According to PET-OMat-S (machine-learned potential), substitutional gold on the platinum site (Au_{Pt}) (site 1 of 2) in Pt4Cu3 (#146) (sublattice concentration 1/16) has a substitution energy of 0.26 eV. At the r²SCAN level, Cd substituting for Mg (next to 3 Ag, 4 Au, 6 Mg and 1 Rh) in Mg4RhAu2Ag (R-3m) (1 in 16) shows a substitution energy of 0.58 eV. According to rev-vdW-DF2, substitutional lead on the tantalum site (Pb_{Ta}) in tantalum arsenide (#109) (sublattice concentration 1/18) (remark: doubtful: it includes the strain energy of another functional's geometry) has a substitution energy of 4.46 eV. At the r²SCAN level, substitutional aluminum on the silicon site (Al_{Si}) in K2SiP2 (#72) (sublattice concentration 1/6) shows a substitution energy of 0.10 eV. According to PBEsol, substitutional titanium on the copper site (Ti_{Cu}) in stannite copper zinc germanium selenide (#121) (sublattice concentration 1/8) (remark: doubtful) has a substitution energy of -0.20 eV. At the HSE06 level, substitutional chlorine on the selenium site (Cl_{Se}) (site 2 of 4) in TaWSe2Te2 (#156) (sublattice concentration 1/12) (remark: doubtful: it includes the strain energy of another functional's geometry) shows a substitution energy of -0.59 eV. At the HSE06 level, substitutional cadmium on the tungsten site (Cd_{W}) in MnP-type tungsten phosphide (#62) (sublattice concentration 1/16) shows a substitution energy of 2.64 eV. According to HSE06, Br substituting for S in Sr2SnO2S2 (C2/m) (1 in 8) (remark: doubtful: it includes the strain energy of another functional's geometry) has a substitution energy of 1.07 eV. According to r²SCAN, Hf substituting for Ti in TiIr4Zn2Ga (P4/mmm) (1 in 4) (remark: doubtful: two programs disagree under PBEsol) has a substitution energy of 0.04 eV. At the PBEsol level, substitutional niobium on the titanium site (Nb_{Ti}) (site 2 of 2) in TiTaRu2 (#65) (sublattice concentration 1/6) shows a substitution energy of 1.28 eV. According to HSE06, Mn substituting for Hf in Hf3VC4 (Pm-3m) (1 in 12) has a substitution energy of 3.41 eV. At the r²SCAN level, substitutional rhenium on the niobium site (Re_{Nb}) in 1T-niobium diselenide (sublattice concentration 1/9) (remark: doubtful: it includes the strain energy of another functional's geometry) shows a substitution energy of 1.63 eV. At the rVV10 level, substitutional silicon on the selenium site (Si_{Se}) in tetradymite-type Bi2Te2Se (sublattice concentration 1/7) shows a substitution energy of 2.85 eV. According to r2SCAN-L, substitutional iridium on the tungsten site (Ir_{W}) in 2H-tungsten diselenide (#194) (sublattice concentration 1/8) (remark: doubtful: it includes the strain energy of another functional's geometry) has a substitution energy of 2.76 eV. According to PET-OMat-S (machine-learned potential), substitutional yttrium on the hafnium site (Y_{Hf}) in hafnium germanate (#125) (sublattice concentration 1/8) has a substitution energy of 1.45 eV. According to HSE06, substitutional chlorine on the sulfur site (Cl_{S}) in CsAu3S2 (#164) (sublattice concentration 1/12) has a substitution energy of 0.83 eV. At the PBEsol level, substitutional aluminum on the mercury site (Al_{Hg}) in mercury polonide (#152) (sublattice concentration 1/12) (remark: doubtful) shows a substitution energy of -0.03 eV. At the HSE06 level, substitutional chlorine on the carbon site (Cl_{C}) (next to 3 Hf and 3 Zr) in Hf3Zr2C2N3 (#8) (sublattice concentration 1/6) (remark: doubtful: it includes the strain energy of another functional's geometry) shows a substitution energy of 2.17 eV. At the HSE06 level, substitutional silicon on the gallium site (Si_{Ga}) in Ba2Pt5Ga4 (#69) (sublattice concentration 1/12) shows a substitution energy of 0.00 eV. At the HSE06 level, Sc substituting for Y in YIrZn (P31m) (1 in 9) (remark: doubtful: it includes the strain energy of another functional's geometry) shows a substitution energy of 0.09 eV. At the r²SCAN level, Cu substituting for Ga in CoGaSn (F-43m) (1 in 8) shows a substitution energy of 0.76 eV. According to r²SCAN, substitutional cadmium on the copper site (Cd_{Cu}) in CFTS (#121) (sublattice concentration 1/8) (remark: not the ground state) has a substitution energy of 0.21 eV. At the PBEsol level, Mn substituting for Ti (site 2 of 2) in Ti3CrN4 (Pmmm) (1 in 12) shows a substitution energy of 3.17 eV. According to r²SCAN, substitutional silicon on the germanium site (Si_{Ge}) in germanium disulfide (#122) (sublattice concentration 1/16) has a substitution energy of -1.05 eV. At the LDA level, substitutional silicon on the aluminum site (Si_{Al}) (site 1 of 2) in YNi2Al3 (#191) (sublattice concentration 1/18) (remark: doubtful: it includes the strain energy of another functional's geometry) shows a substitution energy of -0.11 eV. According to N12, substitutional titanium on the chromium site (Ti_{Cr}) in Ca2CrTaO6 (#12) (sublattice concentration 1/4) (remark: not the ground state; doubtful: it includes the strain energy of another functional's geometry) has a substitution energy of -2.33 eV. According to LDA, Nb substituting for Co in B20 CoSi (P213) (1 in 16) (remark: doubtful: it includes the strain energy of another functional's geometry) has a substitution energy of 3.05 eV. According to MACE-MPA-0 (machine-learned potential), substitutional tungsten on the molybdenum site (W_{Mo}) (site 2 of 3) in NbVMo6 (#123) (sublattice concentration 1/24) has a substitution energy of -0.05 eV. According to MS-B86bl, substitutional gallium on the aluminum site (Ga_{Al}) (3-fold site) in Ba3Al5 (#194) (sublattice concentration 1/20) (remark: doubtful: it includes the strain energy of another functional's geometry) has a substitution energy of -0.42 eV. According to r²SCAN, substitutional tantalum on the scandium site (Ta_{Sc}) in Sc2Se (#194) (sublattice concentration 1/16) has a substitution energy of 1.42 eV. At the r²SCAN level, Ag substituting for Cu (12-fold site) in Cu7Al6 (R-3m) (1 in 28) (remark: doubtful) shows a substitution energy of 0.82 eV. According to r²SCAN, substitutional ruthenium on the cobalt site (Ru_{Co}) (12-fold site) in Co2Al5 (#194) (sublattice concentration 1/8) has a substitution energy of -0.63 eV.